First-principles data

We ran PBEsol on Bi2In2Tl (No. 164) and found that its Allen–Dynes logarithmic average frequency is 3.7 meV, its London penetration depth λ_L in the clean limit is 61 nm, its clean-limit coherence length is 488 nm, its spread of SC gap Δ(k) over the FS is 33 % and its product λ⟨ω²⟩ of EPC constant and mean square phonon frequency is 29 meV². We ran PBEsol on LaAgBi2 (P4/nmm) and found that its Allen–Dynes logarithmic average frequency is 8.1 meV and its product λ⟨ω²⟩ of EPC constant and mean square phonon frequency is 36 meV². We ran PBEsol on ZnTcSc2 (No. 225) and found that its Allen–Dynes logarithmic average frequency is 16.4 meV, its London penetration depth λ_L in the clean limit is 49 nm, its clean-limit coherence length is 454 nm and its product λ⟨ω²⟩ of EPC constant and mean square phonon frequency is 190 meV². When TiAl (Cmcm) is calculated with PBEsol, the Allen–Dynes logarithmic average frequency is 18.3 meV, the London penetration depth λ_L in the clean limit is 61 nm, the clean-limit coherence length is 133 nm, the spread of SC gap Δ(k) over the FS is 41 % and the product λ⟨ω²⟩ of EPC constant and mean square phonon frequency is 274 meV². We ran PBEsol on Ga6ZnMg (No. 225) and found that its Allen–Dynes logarithmic average frequency is 8.3 meV, its London penetration depth λ_L in the clean limit is 29 nm, its clean-limit coherence length is 197 nm, its spread of SC gap Δ(k) over the FS is 24 % and its product λ⟨ω²⟩ of EPC constant and mean square phonon frequency is 116 meV². We ran PBEsol on AlB2-type yttrium diboride and found that its Allen–Dynes logarithmic average frequency is 39.9 meV, its London penetration depth λ_L in the clean limit is 44 nm, its clean-limit coherence length is 1399 nm and its product λ⟨ω²⟩ of EPC constant and mean square phonon frequency is 957 meV². We ran PBEsol on Pd3MgH (No. 221) and found that its Allen–Dynes logarithmic average frequency is 20.5 meV, its London penetration depth λ_L in the clean limit is 47 nm, its clean-limit coherence length is 127 nm, its spread of SC gap Δ(k) over the FS is 131 % and its product λ⟨ω²⟩ of EPC constant and mean square phonon frequency is 805 meV². When Pd5Hf (No. 189) is calculated with PBEsol, the Allen–Dynes logarithmic average frequency is 15.0 meV and the product λ⟨ω²⟩ of EPC constant and mean square phonon frequency is 29 meV². We ran PBEsol on Au3Rb2Te3 (No. 189) and found that its Allen–Dynes logarithmic average frequency is 6.0 meV and its product λ⟨ω²⟩ of EPC constant and mean square phonon frequency is 30 meV². When CuY4S3 (No. 139) is calculated with PBEsol, the Allen–Dynes logarithmic average frequency is 16.9 meV, the London penetration depth λ_L in the clean limit is 72 nm, the clean-limit coherence length is 1313 nm and the product λ⟨ω²⟩ of EPC constant and mean square phonon frequency is 158 meV². We ran PBEsol on ThYH6 (No. 200) and found that its Allen–Dynes logarithmic average frequency is 43.6 meV and its product λ⟨ω²⟩ of EPC constant and mean square phonon frequency is 2020 meV². When Li4GeSi (No. 160) is calculated with PBEsol, the Allen–Dynes logarithmic average frequency is 19.6 meV and the product λ⟨ω²⟩ of EPC constant and mean square phonon frequency is 188 meV². We ran PBEsol on B2 MgAg (Pm-3m) and found that its Allen–Dynes logarithmic average frequency is 12.2 meV and its product λ⟨ω²⟩ of EPC constant and mean square phonon frequency is 72 meV². When Pd5La (No. 65) is calculated with PBEsol, the Allen–Dynes logarithmic average frequency is 11.2 meV and the product λ⟨ω²⟩ of EPC constant and mean square phonon frequency is 28 meV². When AuThSi (No. 109) is calculated with PBEsol, the Allen–Dynes logarithmic average frequency is 10.0 meV, the London penetration depth λ_L in the clean limit is 84 nm, the clean-limit coherence length is 90 nm, the spread of SC gap Δ(k) over the FS is 69 % and the product λ⟨ω²⟩ of EPC constant and mean square phonon frequency is 139 meV². When CdMg3Ba2 (No. 166) is calculated with PBEsol, the Allen–Dynes logarithmic average frequency is 8.1 meV, the London penetration depth λ_L in the clean limit is 76 nm, the clean-limit coherence length is 66 nm, the spread of SC gap Δ(k) over the FS is 19 % and the product λ⟨ω²⟩ of EPC constant and mean square phonon frequency is 102 meV². We ran PBEsol on Rh2ThGe2 (No. 139) and found that its Allen–Dynes logarithmic average frequency is 15.5 meV, its London penetration depth λ_L in the clean limit is 60 nm, its clean-limit coherence length is 1851 nm and its product λ⟨ω²⟩ of EPC constant and mean square phonon frequency is 140 meV². When BiIrY (No. 216) is calculated with PBEsol, the Allen–Dynes logarithmic average frequency is 10.9 meV, the London penetration depth λ_L in the clean limit is 59 nm, the clean-limit coherence length is 385 nm and the product λ⟨ω²⟩ of EPC constant and mean square phonon frequency is 79 meV². We ran r2SCAN on AlRu2Sc (No. 225) and found that its Allen–Dynes logarithmic average frequency is 17.4 meV, its r2SCAN London penetration depth λ_L in the clean limit is 43 nm, its coherence length ξ of the defect-free superconductor calculated with the r2SCAN functional is 138 nm, its r2SCAN superconducting gap anisotropy on the Fermi surface is 40 % and its twice the first moment of the Eliashberg function α²F(ω) in r2SCAN is 227 meV². When michenerite (PdBiTe) is calculated with PBEsol, the Allen–Dynes logarithmic average frequency is 9.3 meV, the London penetration depth λ_L in the clean limit is 63 nm, the clean-limit coherence length is 3104 nm and the product λ⟨ω²⟩ of EPC constant and mean square phonon frequency is 53 meV². When HfTiMo (Imma) is calculated with PBEsol, the Allen–Dynes logarithmic average frequency is 14.6 meV, the London penetration depth λ_L in the clean limit is 69 nm, the clean-limit coherence length is 48 nm, the spread of SC gap Δ(k) over the FS is 51 %, the product λ⟨ω²⟩ of EPC constant and mean square phonon frequency is 229 meV² and the J_d (clean limit) is 43 MA/cm². When Al2LiB4 (No. 71) is calculated with r2SCAN, the Allen–Dynes logarithmic average frequency is 56.4 meV and the twice the first moment of the Eliashberg function α²F(ω) in r2SCAN is 1116 meV². We ran PBEsol on ZrAu2Zn (P4/mmm) and found that its Allen–Dynes logarithmic average frequency is 9.1 meV, its London penetration depth λ_L in the clean limit is 37 nm, its clean-limit coherence length is 784 nm, its product λ⟨ω²⟩ of EPC constant and mean square phonon frequency is 82 meV² and its thermodynamic critical magnetic field at 0 K is 9 mT. We ran PBEsol on Hg2Ba4P (No. 123) and found that its Allen–Dynes logarithmic average frequency is 6.6 meV, its London penetration depth λ_L in the clean limit is 85 nm, its clean-limit coherence length is 279 nm, its spread of SC gap Δ(k) over the FS is 46 % and its product λ⟨ω²⟩ of EPC constant and mean square phonon frequency is 43 meV². We ran PBEsol on BeTiB (No. 187) and found that its Allen–Dynes logarithmic average frequency is 41.8 meV, its London penetration depth λ_L in the clean limit is 45 nm, its clean-limit coherence length is 4469 nm and its product λ⟨ω²⟩ of EPC constant and mean square phonon frequency is 870 meV². We ran PBEsol on AuBa3 (No. 164) and found that its Allen–Dynes logarithmic average frequency is 4.9 meV and its product λ⟨ω²⟩ of EPC constant and mean square phonon frequency is 15 meV². We ran PBEsol on Pd2CuH2 (I4/mmm) and found that its Allen–Dynes logarithmic average frequency is 40.7 meV, its London penetration depth λ_L in the clean limit is 41 nm, its clean-limit coherence length is 1288 nm, its spread of SC gap Δ(k) over the FS is 120 % and its product λ⟨ω²⟩ of EPC constant and mean square phonon frequency is 1369 meV². We ran PBEsol on PtPdMg2Ba (No. 107) and found that its Allen–Dynes logarithmic average frequency is 10.9 meV and its product λ⟨ω²⟩ of EPC constant and mean square phonon frequency is 54 meV². When Hg2PtSrBa5 (No. 107) is calculated with PBEsol, the Allen–Dynes logarithmic average frequency is 5.6 meV and the product λ⟨ω²⟩ of EPC constant and mean square phonon frequency is 16 meV². When Pb2Rh3Se2 (No. 166) is calculated with PBEsol, the Allen–Dynes logarithmic average frequency is 10.8 meV, the London penetration depth λ_L in the clean limit is 84 nm, the clean-limit coherence length is 682 nm and the product λ⟨ω²⟩ of EPC constant and mean square phonon frequency is 98 meV². We ran PBEsol on TcTa (No. 221) and found that its Allen–Dynes logarithmic average frequency is 21.2 meV, its product λ⟨ω²⟩ of EPC constant and mean square phonon frequency is 74 meV² and its thermodynamic critical magnetic field at 0 K is 0 mT. We ran PBEsol on Sc2TiN3 (P-3m1) and found that its Allen–Dynes logarithmic average frequency is 42.2 meV, its London penetration depth λ_L in the clean limit is 51 nm, its clean-limit coherence length is 3608 nm and its product λ⟨ω²⟩ of EPC constant and mean square phonon frequency is 814 meV².